DFT results

| formula | space group | method | remark | ΔHf [eV atom⁻¹] |
|---|---|---|---|---|
| AgCu2AsS4 | Pmn21 | r²SCAN | - | -0.26 |
| CuHfAs2 | R-3m, #166 | HSE06 | - | -0.36 |
| ordered Mg0.8Zn0.2S | I-4m2, #119 | SCAN+rVV10 | - | -1.54 |
| Hf4AuN2S | P-6m2, #187 | BEEF-vdW | - | -1.27 |
| ordered ScZn0.75Cd0.25Sn | Imm2, #44 | r²SCAN+D3(BJ) | - | -0.46 |
| Ga4PAs3 | Amm2 | LDA | - | -0.35 |
| Ge2Si | P3m1, #156 | HSE06 | doubtful: it includes the strain energy of another functional's geometry | 0.02 |
| Zn2GeTe4 | I-42m, #121 | HSE06 | - | -0.37 |
| Ag2Cu3Ge | R-3m | PET-OMat-S (machine-learned potential) | - | 0.00 |
| TaWAu8 | Cmmm, #65 | PET-OMAD-S (machine-learned potential) | - | 0.01 |
| NbTi2MoB4 | Amm2, #38 | r²SCAN | - | -0.87 |
| Ag3Cu | Pm-3m | r²SCAN+D3(BJ) | - | 0.09 |